With GW (G₀W₀@r²SCAN), we obtain for Al2Mg2S5 (space group P-3m1, #164) a calculated band gap of 3.84 eV.